Task: estimate the r2SCAN result for orthorhombic V2Mn3Ga [Cmmm].
Answer: avg. imaginary dielectric constant from band-to-band transitions (800–2500 nm) 22.6, mean absorption cross section per unit volume of a small sphere in water at wavelengths from 700 to 1350 nm 5.0 μm² per μm³ and mean absorption cross section per unit volume of a small sphere in water at wavelengths from 400 to 700 nm 10.5 μm² per μm³

Q: What does r2SCAN+rVV10 give for triclinic AgBr2 [P-1]?
A: The shear modulus μ is 8 GPa and the modulus of elasticity is 21 GPa.

Task: estimate the r2SCAN+rVV10, with independent particles result for SrRhP [P21/c].
Answer: thin-film extinction coefficient (k) at λ = 365 nm 1.75 and optical constant n of the film at a wavelength of 365 nm 2.02

Q: What does Boltzmann equation in r2SCAN, with S's mass set to 127.6 give for orthorhombic Cu2ZnGeTe2S2 [Pmn21] (temperature: 300, mass of: S, mass: 127.6)?
A: The wave-like tunneling fraction of the lattice thermal conductivity at 300 K from the Boltzmann transport equation in r2SCAN with the mass of one element altered is 2.49 %, the relative weight of four-phonon processes in the scattering of heat-conducting phonons at 300 K after changing the mass of one atomic species (r2SCAN Boltzmann transport) is 11.2 %, the κ-weighted median phonon MFP at 300 K with mass substitution on one element (Boltzmann transport, r2SCAN meta-GGA) is 98.0 nm, the a-axis lattice thermal conductivity κ_lat at 300 K with mass substitution on one element (r2SCAN, phonon BTE) is 5.61 W m⁻¹ K⁻¹, the κL along b at 300 K (r2SCAN, phonon BTE, modified mass for one element) is 4.04 W m⁻¹ K⁻¹ and the c-axis lattice thermal conductivity at 300 K from the Boltzmann transport equation in r2SCAN with the atomic mass of one element altered is 6.07 W m⁻¹ K⁻¹.

Q: What does Boltzmann equation in r2SCAN give for tetragonal ordered CdSe0.5S0.5 [I-42d] (temperature: 300)?
A: The directionally averaged lattice thermal conductivity κL at 300 K from the r2SCAN phonon BTE is 7.74 W m⁻¹ K⁻¹, the lattice thermal conductivity along the least conductive direction at 300 K (r2SCAN) is 7.73 W m⁻¹ K⁻¹, the lattice thermal conductivity anisotropy κ_max/κ_min at 300 K (r2SCAN) is 1, the r2SCAN average phonon linewidth-to-frequency ratio at 300 K is 2.2 % and the wave-like tunneling fraction of the lattice thermal conductivity at 300 K from the Boltzmann transport equation with r2SCAN is 1.68 %.

Task: estimate the r2SCAN+rVV10 result for monoclinic AgSbS16F6 [C2/c] (remark: with a line 87% as strong at 155 cm⁻¹).
Answer: frequency of the most intense Raman mode in the 120–400 cm⁻¹ range 228 cm-1

Q: What does r2SCAN give for monoclinic Ni5O6 [C2/m]?
A: The cell volume per atom is 9.5 Å3/atom.

Q: What does r2SCAN give for the η-carbide-type Ti4Cu2O(100) surface?
A: The surface formation energy is 2.20 J/m2.

Task: estimate the r2SCAN, from the optical spectrum result for BaCu4O4 [P4/nbm].
Answer: free-carrier plasma frequency ωp 0.86 eV

Q: What does HSE06 give for tetragonal Zn2SiTe4 [I-42m]?
A: The calculated smallest direct gap is 2.36 eV and the calculated band gap in the presence of spin-orbit coupling is 1.75 eV.

Task: estimate the r2SCAN result for hexagonal Ba2Zn3Al [P-6m2].
Answer: cell volume per atom 29.1 Å3/atom

Experiment gives HfO2 (monoclinic, P21/c) a band gap of 5.8 eV.
Task: estimate the HSE06 result for orthorhombic HfO2 [Pbcn].
Answer: calculated VBM–CBM gap 6.42 eV

Q: What does r2SCAN give for rhombohedral CaBi2Te4 [R-3m]?
A: The optical permittivity ε_opt is 13.91.

Task: estimate the HSE06 result for orthorhombic LiGdCuTe4 [Pmm2].
Answer: calculated VBM–CBM gap 0.00 eV

Q: What does HSE06, with r2SCAN's spin-orbit correction give for rhombohedral Bi2SeS2 [R3m] (wavelength: 940, thickness: 800, diameter: 10, bias: 2.8, gap: HSE06, bands: hse06)?
A: The calculated photodiode Eg is 0.45 eV.

Q: What does r2SCAN give for the (100) surface of La10Sn4O3 [I4/mmm]?
A: The surface formation energy is 0.83 J/m2.